At the r2SCAN level, TiSi2-type Ge2Ti (-2.25% biaxial strain parallel to (001), zero out-of-plane strain) shows a mean NN distance of 2.603 Å, a shortest bond length from Ge to its first coordination sphere of 2.603 Å and a longest center-to-vertex distance in the Ge coordination polyhedron of 2.840 Å.
According to rigid-ion Morse (force field), rhombohedral ordered Ge0.75Si0.25O2 [R-3] (+2.4% biaxial strain parallel to (0001)) has an average volume per atom of 8.9 Å^3/atom.
According to PBEsol, tetragonal Co2Ga2Hf [I4/mmm] has a lattice parameter a of 3.832 Å, a cell length c of 9.639 Å, a ρ of 10.22 g/cm3, a mean NN distance of 2.413 Å, a shortest bond length from Hf to its first coordination sphere of 2.955 Å and a longest center-to-vertex distance in the Hf coordination polyhedron of 3.079 Å.
At the PBE level, tetragonal Cu4KO3 [P4/mmm] (remark: doubtful: it includes the strain energy of another functional's geometry) shows a formation enthalpy of -0.34 eV atom⁻¹.
At the r2SCAN level, trigonal AlAs2In2Sb [P3m1] (+0.8% biaxial strain parallel to (0001)) shows a computed VBM–CBM gap of 0.00 eV.
According to PBE, monoclinic ordered SnS0.5Se0.5 [P21/m] (remark: doubtful: it includes the strain energy of another functional's geometry) has an energy relative to the ordered Pmn21 structure of -0.208 meV/atom.
At the LDA level, orthorhombic AgO2 [Cmcm] (cell parameters taken from CuO2) shows a computed VBM–CBM gap of 0.00 eV.
At the PBE+D3(BJ) level, In3GaSe2S2 [P3m1] shows a hole effective mass mh* harmonically averaged over directions of 0.209 m_e, a Hill shear modulus of 16.51 GPa, a Young's modulus (Voigt–Reuss–Hill average) of 41.61 GPa, an elastic tensor component C11 of 74.38 GPa and an elastic tensor component C12 of 23.99 GPa.